Calculated properties

Compound	Space group	Method	Density of electronic states at ε_F [per eV per atom]
La3Cu8Zn	P3m1, No. 156	DFT-r2SCAN	0.60
VMnRuGe	F-43m, No. 216	DFT-r2SCAN	0.14
Ti3CO3	P2_1/m, No. 11	DFT-r2SCAN	0.25
Ca6RhBi2	P-62m, No. 189	r2SCAN+rVV10	0.26
Ba2GaSnSe5	Cmc2_1, No. 36	r2SCAN+rVV10	0.30
Pd3Zn4	R-3m, No. 166	DFT-r2SCAN	0.39
Ca2PdSi2	P4/mbm, No. 127	DFT-r2SCAN	0.22
K2UZr2Te6	C2/m	r2SCAN+rVV10	0.34